{"compound": "a 5-layer stack of WSe2 in AbA CaC AcA CaC AbA stacking", "system": "sites lettered from the bottom, anions in capitals", "method": "DFT (LDA)", "remark": "not checked against measurements", "absolute VBM position (referenced to the vacuum above) [eV]": -5.128, "CBM energy referenced to the top-surface vacuum level [eV]": -4.177}
{"compound": "5-layer stack of MoS2 in AbA CaC BcB CaC AcA stacking", "system": "sites lettered from the bottom, anions in capitals", "method": "rev-vdW-DF2", "remark": "not checked against measurements", "absolute VBM position (referenced to the vacuum above) [eV]": -5.543, "CBM energy referenced to the top-surface vacuum level [eV]": -4.601}
{"compound": "α-In2Se3/α-In2Se3 bilayer (top layer fourfold side down, bottom layer fourfold side up, stacking AcBbA BcCaB)", "system": "at +4% biaxial strain, sites lettered from the bottom, anions in capitals", "method": "rev-vdW-DF2 with spin-orbit coupling", "remark": "not checked against measurements", "valence-band maximum (VBM) aligned to the vacuum above the slab (at a fraction 0.41 of the Γ→M line) [eV]": -6.598, "wavefunction weight on layer 1 from the bottom at the valence band edge E_v [%]": 98, "wavefunction weight on layer 2 from the bottom at the valence band edge E_v [%]": 2, "energy of the conduction band bottom at the zone centre with the top-side vacuum level set to zero [eV]": -6.246, "layer 1 character of the conduction-band minimum (bottom layer = 1) [%]": 45, "layer 2 character of the conduction-band minimum (bottom layer = 1) [%]": 55}
{"compound": "a parallel bilayer of CdI2-type CaCl2 on InSe in AbbA BcA stacking", "system": "sites lettered from the bottom, anions in capitals, strained to a common lattice", "method": "r2SCAN+rVV10", "remark": "not checked against measurements", "valence band edge E_v relative to the upper vacuum level (at fractional position 0.22 along the line from Γ to K) [eV]": -6.102, "wavefunction weight on layer 1 from the bottom at the valence band edge E_v [%]": 98, "wavefunction weight on layer 2 from the bottom at the valence band edge E_v [%]": 2, "energy of the conduction band bottom at the zone centre with the top-side vacuum level set to zero [eV]": -4.136, "layer 1 character of the conduction-band minimum (bottom layer = 1) [%]": 98, "layer 2 character of the conduction-band minimum (bottom layer = 1) [%]": 2}
{"compound": "NbOI2-type monolayer NbOI2", "system": "at +2% biaxial strain, relaxed from a polar start", "method": "HSE06 on r2SCAN+rVV10 geometries", "remark": "not checked against measurements", "valence band maximum relative to the vacuum above (at X) [eV]": -5.908, "CB edge position (Y point) vs. top vacuum level [eV]": -3.990}
{"compound": "4-layer stack of MoSi2N4 in AbBcBbA BcCaCcB AbBcBbA BcCaCcB stacking", "system": "sites lettered from the bottom, anions in capitals", "method": "DFT (LDA)", "remark": "not checked against measurements", "absolute VBM position (referenced to the vacuum above) [eV]": -5.385, "CBM energy referenced to the top-surface vacuum level [eV]": -3.814}
{"compound": "parallel two-layer stack with HfS2 (AbC) below and PtS2 (BcA) above", "system": "sites lettered from the bottom, anions in capitals, strained to a common lattice", "method": "optB86b-vdW", "remark": "not checked against measurements", "absolute VBM position (referenced to the vacuum above) [eV]": -6.375, "CBM energy referenced to the top-surface vacuum level [eV]": -5.383}
{"compound": "MoSe2(bottom)/WSe2(middle)/MoSe2(top) trilayer in AbA CaC AcA registry", "system": "sites lettered from the bottom, anions in capitals, strained to a common lattice", "method": "HSE06 on r2SCAN+rVV10 geometries", "remark": "not checked against measurements", "vacuum-aligned VBM at Γ (upper-side vacuum) [eV]": -5.371, "wavefunction weight on layer 1 from the bottom at the valence band edge E_v [%]": 20, "wavefunction weight on layer 2 from the bottom at the valence band edge E_v [%]": 65, "wavefunction weight on layer 3 from the bottom at the valence band edge E_v [%]": 16, "CB edge position (K point) vs. top vacuum level [eV]": -3.809, "layer 1 character of the conduction-band minimum (bottom layer = 1) [%]": 0.00}
{"compound": "AbC AcB-stacked antiparallel bilayer ZrSe2", "system": "under a vertical pressure of 4 GPa, sites lettered from the bottom, anions in capitals", "method": "HSE06 on r2SCAN+rVV10 geometries", "remark": "not checked against measurements", "vacuum-aligned VBM at Γ (upper-side vacuum) [eV]": -6.119, "wavefunction weight on layer 1 from the bottom at the valence band edge E_v [%]": 64, "wavefunction weight on layer 2 from the bottom at the valence band edge E_v [%]": 36, "M-point conduction-band minimum (CBM) measured from the upper-surface vacuum level [eV]": -4.967, "layer 1 character of the conduction-band minimum (bottom layer = 1) [%]": 22, "layer 2 character of the conduction-band minimum (bottom layer = 1) [%]": 78}
{"compound": "an NbOI2-type monolayer of NbOBr2", "system": "at -2% biaxial strain, relaxed from a polar start", "method": "DFT-PBEsol", "remark": "not checked against measurements; it has no polar well", "absolute VBM position (referenced to the vacuum above) [eV]": -5.665, "CBM energy referenced to the top-surface vacuum level [eV]": -4.932}
{"compound": "parallel bilayer of MgCl2 on H-MoTe2 in AbA BcA stacking", "system": "sites lettered from the bottom, anions in capitals, strained to a common lattice", "method": "rev-vdW-DF2 with spin-orbit coupling", "remark": "not checked against measurements", "valence band maximum at the K point with respect to the top-surface vacuum level [eV]": -4.825, "wavefunction weight on layer 1 from the bottom at the valence band edge E_v [%]": 100, "wavefunction weight on layer 2 from the bottom at the valence band edge E_v [%]": 0.00, "CB edge position (K point) vs. top vacuum level [eV]": -3.890, "layer 1 character of the conduction-band minimum (bottom layer = 1) [%]": 100, "layer 2 character of the conduction-band minimum (bottom layer = 1) [%]": 0.00}
{"compound": "bilayer of WSSe (S-W-Se from the bottom) on MoSSe (Se-Mo-S from the bottom) in AbA BcB stacking", "system": "sites lettered from the bottom, anions in capitals, strained to a common lattice", "method": "rev-vdW-DF2", "remark": "not checked against measurements", "absolute VBM position (referenced to the vacuum above) [eV]": -4.814, "CBM energy referenced to the top-surface vacuum level [eV]": -3.916}
{"compound": "bilayer MoSe2 (bottom)/WSSe (top, S-W-Se going up) with stacking sequence AbA BaB", "system": "sites lettered from the bottom, anions in capitals, strained to a common lattice", "method": "r2SCAN+rVV10", "remark": "not checked against measurements", "vacuum-aligned VBM at Γ (upper-side vacuum) [eV]": -4.758, "wavefunction weight on layer 1 from the bottom at the valence band edge E_v [%]": 50, "wavefunction weight on layer 2 from the bottom at the valence band edge E_v [%]": 50, "CB edge position (K point) vs. top vacuum level [eV]": -3.636, "layer 1 character of the conduction-band minimum (bottom layer = 1) [%]": 0.00, "layer 2 character of the conduction-band minimum (bottom layer = 1) [%]": 100}
{"compound": "AbC AcB-stacked antiparallel bilayer SnS2", "system": "under a vertical pressure of 1 GPa, sites lettered from the bottom, anions in capitals", "method": "rev-vdW-DF2 with spin-orbit coupling", "remark": "not checked against measurements", "valence band edge E_v relative to the upper vacuum level (at fractional position 0.45 along the line from Γ to K) [eV]": -6.860, "wavefunction weight on layer 1 from the bottom at the valence band edge E_v [%]": 50, "wavefunction weight on layer 2 from the bottom at the valence band edge E_v [%]": 50, "M-point conduction-band minimum (CBM) measured from the upper-surface vacuum level [eV]": -5.533, "layer 1 character of the conduction-band minimum (bottom layer = 1) [%]": 33, "layer 2 character of the conduction-band minimum (bottom layer = 1) [%]": 67}
{"compound": "4-layer stack of H-MoTe2 in AbA BcB CbC BcB stacking", "system": "sites lettered from the bottom, anions in capitals", "method": "r2SCAN+rVV10", "remark": "not checked against measurements", "vacuum-aligned VBM at Γ (upper-side vacuum) [eV]": -4.991, "wavefunction weight on layer 1 from the bottom at the valence band edge E_v [%]": 5, "wavefunction weight on layer 2 from the bottom at the valence band edge E_v [%]": 35, "wavefunction weight on layer 3 from the bottom at the valence band edge E_v [%]": 47, "wavefunction weight on layer 4 from the bottom at the valence band edge E_v [%]": 12, "energy of the conduction band bottom at 0.60 of the Γ-to-K line with the top-side vacuum level set to zero [eV]": -4.000}
{"compound": "SnS2 (top)/GaSe (bottom) bilayer with antiparallel alignment and AbbA CbA stacking", "system": "sites lettered from the bottom, anions in capitals, strained to a common lattice", "method": "r2SCAN+rVV10", "remark": "not checked against measurements", "valence band edge E_v relative to the upper vacuum level (at fractional position 0.24 along the line from Γ to K) [eV]": -6.105, "wavefunction weight on layer 1 from the bottom at the valence band edge E_v [%]": 93, "wavefunction weight on layer 2 from the bottom at the valence band edge E_v [%]": 7, "M-point conduction-band minimum (CBM) measured from the upper-surface vacuum level [eV]": -5.246, "layer 1 character of the conduction-band minimum (bottom layer = 1) [%]": 2, "layer 2 character of the conduction-band minimum (bottom layer = 1) [%]": 98}